GeO2 glass, one Ar atom, at one cell's bottleneck, in a ring of 8 Ge and 8 O atoms, centred 2.09 Å from the nearest atom of the undisturbed glass, closest contact Ar to O 2.60 Å
functional: r2SCAN+rVV10
remark: not checked against measurements; a learned potential made the glass
ETS − E_gas for permeation (TS: highest point of the easiest path through the glass, gas: free-gas reference state): 0.94 eV
diffusion energy barrier ΔE_diff (top of the easiest pathway through the glass, with the lowest-energy site as zero): 1.20 eV
ZPVE contribution to the permeation energy barrier: 0.02 eV

bilayer of BiTeBr (Te-Bi-Br from the bottom) on BiTeBr (Br-Bi-Te from the bottom) with its upper layer shifted 7/12 of the cell's long diagonal from AcB BaC stacking, sites lettered from the bottom, anions in capitals, AcB CbA is at 1/3
functional: r2SCAN+rVV10
remark: not checked against measurements
energy above the AcB CbA stacking: 3.45 meV per unit cell
vertical separation between the closest atomic planes of neighboring layers: 3.345 Å

alpha-gallium(III) nitride, lithium dopant on a gallium site paired with an arsenic dopant on a nitrogen site (Li_Ga–As_N), charge +1, spin 1/2, about C1 symmetry, nucleus: Ga with 4 N at 1.91 to 2.26 Å and 1 Li at 2.51 Å, 4.02 Å from the atom with the most spin
functional: DD-PBE0 on HSE06 geometries
remark: a lower, rearranged state exists; the isotropic part lacks core polarization
isotropic hyperfine parameter a(⁶⁹Ga): 15.6 MHz
dipolar hyperfine coupling T(⁶⁹Ga) (A∥ = A_iso + 2T): 2.20 MHz

Ga2O3 in the amorphous phase, Ga atom (bonded to 4 O at 1.80 to 1.86 Å), pristine structure from quench run 7
functional: r2SCAN with semicore states
remark: such values missed their lab check; a learned potential made the glass
quadrupole interaction constant C_Q of the ⁷¹Ga nucleus: -19.1 MHz